Relaxed structures from a DFT study of SiH(CH3)3 adsorbed on Ir(111) precovered with 7.8 Cl per nm²

They can include metastable forms and reference structures, such as a clean host or a free molecule. Learned potentials proposed many of the starting structures, and made any amorphous part.

A slab (C3Cl8H10Ir96Si), relaxed in rev-vdW-DF2 with the first 64 atoms held:
118
Lattice="10.9144 0 0 -5.4572 9.4522 0 0 0 32.5" pbc="T T F"
Ir 1.364 0.788 6
Ir 4.093 0.788 6
Ir 6.822 0.788 6
Ir 9.55 0.788 6
Ir 0 3.151 6
Ir 2.729 3.151 6
Ir 5.457 3.151 6
Ir 8.186 3.151 6
Ir -1.364 5.514 6
Ir 1.364 5.514 6
Ir 4.093 5.514 6
Ir 6.822 5.514 6
Ir -2.729 7.877 6
Ir 0 7.877 6
Ir 2.729 7.877 6
Ir 5.457 7.877 6
Ir 0 0 8.228
Ir 2.729 0 8.228
Ir 5.457 0 8.228
Ir 8.186 0 8.228
Ir -1.364 2.363 8.228
Ir 1.364 2.363 8.228
Ir 4.093 2.363 8.228
Ir 6.822 2.363 8.228
Ir -2.729 4.726 8.228
Ir 0 4.726 8.228
Ir 2.729 4.726 8.228
Ir 5.457 4.726 8.228
Ir -4.093 7.089 8.228
Ir -1.364 7.089 8.228
Ir 1.364 7.089 8.228
Ir 4.093 7.089 8.228
Ir 0 1.575 10.456
Ir 2.729 1.575 10.456
Ir 5.457 1.575 10.456
Ir 8.186 1.575 10.456
Ir -1.364 3.938 10.456
Ir 1.364 3.938 10.456
Ir 4.093 3.938 10.456
Ir 6.822 3.938 10.456
Ir -2.729 6.301 10.456
Ir 0 6.301 10.456
Ir 2.729 6.301 10.456
Ir 5.457 6.301 10.456
Ir -4.093 8.665 10.456
Ir -1.364 8.665 10.456
Ir 1.364 8.665 10.456
Ir 4.093 8.665 10.456
Ir 1.364 0.788 12.684
Ir 4.093 0.788 12.684
Ir 6.822 0.788 12.684
Ir 9.55 0.788 12.684
Ir 0 3.151 12.684
Ir 2.729 3.151 12.684
Ir 5.457 3.151 12.684
Ir 8.186 3.151 12.684
Ir -1.364 5.514 12.684
Ir 1.364 5.514 12.684
Ir 4.093 5.514 12.684
Ir 6.822 5.514 12.684
Ir -2.729 7.877 12.684
Ir 0 7.877 12.684
Ir 2.729 7.877 12.684
Ir 5.457 7.877 12.684
Ir 8.187 0.011 14.901
Ir 1.384 2.352 14.904
Ir 4.093 2.374 14.901
Ir 9.54 2.356 14.9
Ir -2.709 4.715 14.903
Ir 0.001 4.738 14.899
Ir 5.448 4.72 14.9
Ir -4.092 7.1 14.9
Ir 1.355 7.083 14.901
Ir 4.113 7.078 14.904
Ir -2.738 9.446 14.9
Ir 0.02 9.441 14.904
Ir 10.901 0.007 14.955
Ir 6.808 2.371 14.954
Ir 2.715 4.734 14.955
Ir -1.377 7.097 14.955
Ir -0.002 1.555 17.078
Ir 2.714 1.583 17.054
Ir 5.472 1.586 17.079
Ir -1.379 3.947 17.051
Ir 1.381 3.95 17.077
Ir 6.82 3.92 17.078
Ir -2.713 6.311 17.078
Ir 2.727 6.284 17.079
Ir 5.443 6.309 17.053
Ir -1.365 8.646 17.079
Ir 1.35 8.673 17.053
Ir 4.108 8.675 17.08
Ir 8.175 1.581 17.156
Ir 4.083 3.945 17.158
Ir -0.01 6.308 17.159
Ir -4.102 8.668 17.155
Cl 4.131 0.765 18.983
Cl 0.028 3.137 18.971
Cl 6.865 5.486 18.983
Cl 2.771 7.855 18.985
Cl 7.981 1.695 19.469
Cl 3.898 4.052 19.47
Cl -0.191 6.405 19.474
Cl -4.277 8.759 19.467
H 1.655 1.97 20.989
H 9.896 0.331 21.314
H -1.27 3.427 21.512
C 1.756 1.981 22.085
C 10.086 0.313 22.399
H 2.395 1.127 22.362
H 2.287 2.904 22.364
C -0.966 3.391 22.569
H 5.214 8.86 22.623
H -0.421 4.319 22.796
H 9.116 0.223 22.91
Si 0.081 1.87 22.937
H -1.886 3.385 23.174
H 0.316 1.808 24.417

A slab (C3Cl8H10Ir96Si), relaxed in rev-vdW-DF2 with the first 64 atoms held:
118
Lattice="10.9144 0 0 -5.4572 9.4522 0 0 0 32.5" pbc="T T F"
Ir 1.364 0.788 6
Ir 4.093 0.788 6
Ir 6.822 0.788 6
Ir 9.55 0.788 6
Ir 0 3.151 6
Ir 2.729 3.151 6
Ir 5.457 3.151 6
Ir 8.186 3.151 6
Ir -1.364 5.514 6
Ir 1.364 5.514 6
Ir 4.093 5.514 6
Ir 6.822 5.514 6
Ir -2.729 7.877 6
Ir 0 7.877 6
Ir 2.729 7.877 6
Ir 5.457 7.877 6
Ir 0 0 8.228
Ir 2.729 0 8.228
Ir 5.457 0 8.228
Ir 8.186 0 8.228
Ir -1.364 2.363 8.228
Ir 1.364 2.363 8.228
Ir 4.093 2.363 8.228
Ir 6.822 2.363 8.228
Ir -2.729 4.726 8.228
Ir 0 4.726 8.228
Ir 2.729 4.726 8.228
Ir 5.457 4.726 8.228
Ir -4.093 7.089 8.228
Ir -1.364 7.089 8.228
Ir 1.364 7.089 8.228
Ir 4.093 7.089 8.228
Ir 0 1.575 10.456
Ir 2.729 1.575 10.456
Ir 5.457 1.575 10.456
Ir 8.186 1.575 10.456
Ir -1.364 3.938 10.456
Ir 1.364 3.938 10.456
Ir 4.093 3.938 10.456
Ir 6.822 3.938 10.456
Ir -2.729 6.301 10.456
Ir 0 6.301 10.456
Ir 2.729 6.301 10.456
Ir 5.457 6.301 10.456
Ir -4.093 8.665 10.456
Ir -1.364 8.665 10.456
Ir 1.364 8.665 10.456
Ir 4.093 8.665 10.456
Ir 1.364 0.788 12.684
Ir 4.093 0.788 12.684
Ir 6.822 0.788 12.684
Ir 9.55 0.788 12.684
Ir 0 3.151 12.684
Ir 2.729 3.151 12.684
Ir 5.457 3.151 12.684
Ir 8.186 3.151 12.684
Ir -1.364 5.514 12.684
Ir 1.364 5.514 12.684
Ir 4.093 5.514 12.684
Ir 6.822 5.514 12.684
Ir -2.729 7.877 12.684
Ir 0 7.877 12.684
Ir 2.729 7.877 12.684
Ir 5.457 7.877 12.684
Ir 2.736 0.013 14.908
Ir 8.193 0.013 14.908
Ir -1.352 2.353 14.897
Ir 1.358 2.351 14.899
Ir 4.106 2.352 14.899
Ir 6.815 2.352 14.898
Ir -2.722 4.739 14.908
Ir 2.736 4.739 14.908
Ir -1.352 7.079 14.899
Ir 1.358 7.077 14.899
Ir 4.105 7.078 14.899
Ir 6.815 7.077 14.899
Ir 0.005 4.707 14.954
Ir 5.462 4.707 14.954
Ir 0.004 9.432 14.953
Ir 5.462 9.431 14.952
Ir 0.01 1.548 17.14
Ir 2.738 1.547 17.064
Ir 5.47 1.548 17.144
Ir 8.194 1.548 17.061
Ir -1.338 3.935 17.079
Ir 1.355 3.934 17.076
Ir 4.12 3.934 17.079
Ir 6.813 3.935 17.076
Ir -2.72 6.275 17.063
Ir 0.011 6.274 17.146
Ir 2.737 6.273 17.064
Ir 5.468 6.273 17.148
Ir -4.102 8.661 17.076
Ir -1.338 8.661 17.08
Ir 1.356 8.66 17.076
Ir 4.119 8.66 17.079
Cl 2.741 3.17 18.977
Cl 8.193 3.185 18.982
Cl -2.721 7.898 18.98
Cl 2.735 7.903 18.981
Cl -0.02 1.315 19.452
Cl 5.476 1.323 19.457
Cl 0.009 6.047 19.459
Cl 5.462 6.051 19.463
H 2.306 0.727 21.068
H 0.8 3.579 21.299
H 3.698 1.388 21.958
C 2.712 0.912 22.075
H 2.281 4.173 22.093
H 10.32 0.968 22.291
C 1.315 3.674 22.268
H -2.59 9.389 22.561
H 0.709 4.338 22.903
Si 1.541 1.99 23.08
C -0.124 1.137 23.272
H -0.017 0.16 23.766
H -0.815 1.744 23.876
H 2.139 2.195 24.441

A slab (C3Cl8H10Ir96Si), relaxed in rev-vdW-DF2 with the first 64 atoms held:
118
Lattice="10.9144 0 0 -5.4572 9.4522 0 0 0 32.5" pbc="T T F"
Ir 1.364 0.788 6
Ir 4.093 0.788 6
Ir 6.822 0.788 6
Ir 9.55 0.788 6
Ir 0 3.151 6
Ir 2.729 3.151 6
Ir 5.457 3.151 6
Ir 8.186 3.151 6
Ir -1.364 5.514 6
Ir 1.364 5.514 6
Ir 4.093 5.514 6
Ir 6.822 5.514 6
Ir -2.729 7.877 6
Ir 0 7.877 6
Ir 2.729 7.877 6
Ir 5.457 7.877 6
Ir 0 0 8.228
Ir 2.729 0 8.228
Ir 5.457 0 8.228
Ir 8.186 0 8.228
Ir -1.364 2.363 8.228
Ir 1.364 2.363 8.228
Ir 4.093 2.363 8.228
Ir 6.822 2.363 8.228
Ir -2.729 4.726 8.228
Ir 0 4.726 8.228
Ir 2.729 4.726 8.228
Ir 5.457 4.726 8.228
Ir -4.093 7.089 8.228
Ir -1.364 7.089 8.228
Ir 1.364 7.089 8.228
Ir 4.093 7.089 8.228
Ir 0 1.575 10.456
Ir 2.729 1.575 10.456
Ir 5.457 1.575 10.456
Ir 8.186 1.575 10.456
Ir -1.364 3.938 10.456
Ir 1.364 3.938 10.456
Ir 4.093 3.938 10.456
Ir 6.822 3.938 10.456
Ir -2.729 6.301 10.456
Ir 0 6.301 10.456
Ir 2.729 6.301 10.456
Ir 5.457 6.301 10.456
Ir -4.093 8.665 10.456
Ir -1.364 8.665 10.456
Ir 1.364 8.665 10.456
Ir 4.093 8.665 10.456
Ir 1.364 0.788 12.684
Ir 4.093 0.788 12.684
Ir 6.822 0.788 12.684
Ir 9.55 0.788 12.684
Ir 0 3.151 12.684
Ir 2.729 3.151 12.684
Ir 5.457 3.151 12.684
Ir 8.186 3.151 12.684
Ir -1.364 5.514 12.684
Ir 1.364 5.514 12.684
Ir 4.093 5.514 12.684
Ir 6.822 5.514 12.684
Ir -2.729 7.877 12.684
Ir 0 7.877 12.684
Ir 2.729 7.877 12.684
Ir 5.457 7.877 12.684
Ir 0.007 0.013 14.908
Ir 5.464 0.013 14.908
Ir 1.376 2.353 14.897
Ir 4.087 2.351 14.899
Ir 6.834 2.352 14.899
Ir 9.544 2.352 14.898
Ir 0.007 4.739 14.908
Ir 5.464 4.739 14.908
Ir -4.08 7.078 14.899
Ir -1.371 7.077 14.899
Ir 1.377 7.079 14.899
Ir 4.087 7.077 14.899
Ir 2.733 4.707 14.954
Ir 8.19 4.707 14.954
Ir -2.724 9.431 14.952
Ir 2.733 9.432 14.953
Ir 0.009 1.548 17.061
Ir 2.738 1.548 17.139
Ir 5.466 1.547 17.064
Ir 8.199 1.548 17.144
Ir -1.373 3.935 17.076
Ir 1.39 3.935 17.079
Ir 4.084 3.934 17.077
Ir 6.848 3.934 17.079
Ir -2.718 6.273 17.148
Ir 0.008 6.275 17.063
Ir 2.74 6.274 17.146
Ir 5.466 6.274 17.064
Ir -4.067 8.66 17.079
Ir -1.373 8.661 17.076
Ir 1.391 8.661 17.08
Ir 4.085 8.66 17.076
Cl 0.007 3.184 18.982
Cl 5.469 3.17 18.978
Cl 0.008 7.9 18.981
Cl 5.463 7.904 18.981
Cl 2.709 1.313 19.452
Cl 8.205 1.322 19.456
Cl 2.737 6.049 19.459
Cl -2.724 6.051 19.463
H 5.047 0.754 21.074
H 3.493 3.583 21.29
H 6.423 1.448 21.963
C 5.447 0.953 22.081
H 4.958 4.206 22.091
H 2.139 0.949 22.283
C 4 3.689 22.262
H 0.163 9.436 22.573
H 3.377 4.343 22.891
Si 4.253 2.012 23.078
C 2.603 1.13 23.265
H 2.725 0.155 23.762
H 1.897 1.724 23.864
H 4.841 2.231 24.441

A slab (C3Cl8H10Ir96Si), relaxed in rev-vdW-DF2 with the first 64 atoms held:
118
Lattice="10.9144 0 0 -5.4572 9.4522 0 0 0 32.5" pbc="T T F"
Ir 1.364 0.788 6
Ir 4.093 0.788 6
Ir 6.822 0.788 6
Ir 9.55 0.788 6
Ir 0 3.151 6
Ir 2.729 3.151 6
Ir 5.457 3.151 6
Ir 8.186 3.151 6
Ir -1.364 5.514 6
Ir 1.364 5.514 6
Ir 4.093 5.514 6
Ir 6.822 5.514 6
Ir -2.729 7.877 6
Ir 0 7.877 6
Ir 2.729 7.877 6
Ir 5.457 7.877 6
Ir 0 0 8.228
Ir 2.729 0 8.228
Ir 5.457 0 8.228
Ir 8.186 0 8.228
Ir -1.364 2.363 8.228
Ir 1.364 2.363 8.228
Ir 4.093 2.363 8.228
Ir 6.822 2.363 8.228
Ir -2.729 4.726 8.228
Ir 0 4.726 8.228
Ir 2.729 4.726 8.228
Ir 5.457 4.726 8.228
Ir -4.093 7.089 8.228
Ir -1.364 7.089 8.228
Ir 1.364 7.089 8.228
Ir 4.093 7.089 8.228
Ir 0 1.575 10.456
Ir 2.729 1.575 10.456
Ir 5.457 1.575 10.456
Ir 8.186 1.575 10.456
Ir -1.364 3.938 10.456
Ir 1.364 3.938 10.456
Ir 4.093 3.938 10.456
Ir 6.822 3.938 10.456
Ir -2.729 6.301 10.456
Ir 0 6.301 10.456
Ir 2.729 6.301 10.456
Ir 5.457 6.301 10.456
Ir -4.093 8.665 10.456
Ir -1.364 8.665 10.456
Ir 1.364 8.665 10.456
Ir 4.093 8.665 10.456
Ir 1.364 0.788 12.684
Ir 4.093 0.788 12.684
Ir 6.822 0.788 12.684
Ir 9.55 0.788 12.684
Ir 0 3.151 12.684
Ir 2.729 3.151 12.684
Ir 5.457 3.151 12.684
Ir 8.186 3.151 12.684
Ir -1.364 5.514 12.684
Ir 1.364 5.514 12.684
Ir 4.093 5.514 12.684
Ir 6.822 5.514 12.684
Ir -2.729 7.877 12.684
Ir 0 7.877 12.684
Ir 2.729 7.877 12.684
Ir 5.457 7.877 12.684
Ir 2.736 0.013 14.908
Ir 8.193 0.013 14.909
Ir -1.352 2.353 14.898
Ir 1.359 2.352 14.898
Ir 4.105 2.353 14.898
Ir 6.815 2.351 14.899
Ir -2.721 4.739 14.908
Ir 2.735 4.739 14.908
Ir -1.352 7.079 14.899
Ir 1.358 7.077 14.899
Ir 4.106 7.079 14.898
Ir 6.815 7.077 14.899
Ir 0.004 4.707 14.954
Ir 5.462 4.706 14.953
Ir 0.005 9.432 14.954
Ir 5.462 9.432 14.953
Ir 0.012 1.548 17.141
Ir 2.737 1.548 17.062
Ir 5.467 1.548 17.144
Ir 8.195 1.547 17.065
Ir -1.338 3.935 17.079
Ir 1.356 3.935 17.075
Ir 4.119 3.935 17.078
Ir 6.813 3.934 17.075
Ir -2.72 6.274 17.063
Ir 0.011 6.274 17.148
Ir 2.738 6.274 17.063
Ir 5.47 6.272 17.144
Ir -4.101 8.661 17.076
Ir -1.338 8.661 17.08
Ir 1.355 8.661 17.077
Ir 4.12 8.661 17.08
Cl 2.735 3.183 18.981
Cl 8.193 3.179 18.983
Cl -2.724 7.906 18.983
Cl 2.74 7.886 18.977
Cl 0.018 1.341 19.456
Cl 5.452 1.325 19.455
Cl 5.469 6.035 19.455
Cl 0.007 6.05 19.463
H 8.28 0.774 20.959
H 5.46 8.582 21.378
H 1.915 9.028 21.914
C 7.973 0.497 21.98
H -0.129 2.207 22.196
H 4.565 7.388 22.345
H 7.317 1.296 22.359
C 5.114 8.341 22.395
H 6.002 8.183 23.026
Si 9.485 0.265 23.076
C -0.468 1.877 23.191
H -1.089 2.679 23.616
H 0.422 1.768 23.829
H 3.569 9.332 24.452

A slab (C3Cl8H10Ir96Si), relaxed in rev-vdW-DF2 with the first 64 atoms held:
118
Lattice="10.9144 0 0 -5.4572 9.4522 0 0 0 32.5" pbc="T T F"
Ir 1.364 0.788 6
Ir 4.093 0.788 6
Ir 6.822 0.788 6
Ir 9.55 0.788 6
Ir 0 3.151 6
Ir 2.729 3.151 6
Ir 5.457 3.151 6
Ir 8.186 3.151 6
Ir -1.364 5.514 6
Ir 1.364 5.514 6
Ir 4.093 5.514 6
Ir 6.822 5.514 6
Ir -2.729 7.877 6
Ir 0 7.877 6
Ir 2.729 7.877 6
Ir 5.457 7.877 6
Ir 0 0 8.228
Ir 2.729 0 8.228
Ir 5.457 0 8.228
Ir 8.186 0 8.228
Ir -1.364 2.363 8.228
Ir 1.364 2.363 8.228
Ir 4.093 2.363 8.228
Ir 6.822 2.363 8.228
Ir -2.729 4.726 8.228
Ir 0 4.726 8.228
Ir 2.729 4.726 8.228
Ir 5.457 4.726 8.228
Ir -4.093 7.089 8.228
Ir -1.364 7.089 8.228
Ir 1.364 7.089 8.228
Ir 4.093 7.089 8.228
Ir 0 1.575 10.456
Ir 2.729 1.575 10.456
Ir 5.457 1.575 10.456
Ir 8.186 1.575 10.456
Ir -1.364 3.938 10.456
Ir 1.364 3.938 10.456
Ir 4.093 3.938 10.456
Ir 6.822 3.938 10.456
Ir -2.729 6.301 10.456
Ir 0 6.301 10.456
Ir 2.729 6.301 10.456
Ir 5.457 6.301 10.456
Ir -4.093 8.664 10.456
Ir -1.364 8.664 10.456
Ir 1.364 8.664 10.456
Ir 4.093 8.664 10.456
Ir 1.364 0.788 12.684
Ir 4.093 0.788 12.684
Ir 6.822 0.788 12.684
Ir 9.55 0.788 12.684
Ir 0 3.151 12.684
Ir 2.729 3.151 12.684
Ir 5.457 3.151 12.684
Ir 8.186 3.151 12.684
Ir -1.364 5.514 12.684
Ir 1.364 5.514 12.684
Ir 4.093 5.514 12.684
Ir 6.822 5.514 12.684
Ir -2.729 7.877 12.684
Ir 0 7.877 12.684
Ir 2.729 7.877 12.684
Ir 5.457 7.877 12.684
Ir 2.736 0.013 14.909
Ir 8.193 0.013 14.908
Ir -1.352 2.353 14.898
Ir 1.358 2.351 14.899
Ir 4.106 2.352 14.899
Ir 6.815 2.352 14.899
Ir -2.722 4.739 14.908
Ir 2.736 4.739 14.908
Ir -1.352 7.079 14.899
Ir 1.358 7.077 14.899
Ir 4.105 7.078 14.899
Ir 6.815 7.077 14.899
Ir 0.005 4.707 14.954
Ir 5.462 4.707 14.954
Ir 0.004 9.432 14.954
Ir 5.462 9.431 14.952
Ir 0.01 1.548 17.139
Ir 2.738 1.547 17.064
Ir 5.47 1.548 17.145
Ir 8.194 1.549 17.062
Ir -1.338 3.935 17.08
Ir 1.355 3.934 17.077
Ir 4.12 3.934 17.079
Ir 6.813 3.935 17.076
Ir -2.72 6.275 17.064
Ir 0.011 6.274 17.146
Ir 2.737 6.274 17.064
Ir 5.468 6.273 17.148
Ir -4.102 8.661 17.076
Ir -1.338 8.661 17.08
Ir 1.356 8.66 17.076
Ir 4.119 8.66 17.079
Cl 2.739 3.171 18.979
Cl 8.193 3.184 18.983
Cl -2.721 7.901 18.981
Cl 2.735 7.904 18.981
Cl -0.02 1.31 19.451
Cl 5.475 1.322 19.457
Cl 0.008 6.051 19.459
Cl 5.462 6.051 19.463
H 2.323 0.777 21.084
H 0.711 3.576 21.276
H 3.68 1.516 21.966
C 2.717 0.996 22.089
H 2.152 4.239 22.087
H 10.325 0.914 22.277
C 1.207 3.699 22.252
H 2.917 0.036 22.589
H 0.562 4.339 22.873
Si 1.495 2.031 23.077
C -0.135 1.111 23.261
H 0.009 0.142 23.763
H -0.857 1.691 23.854
H 2.072 2.269 24.441
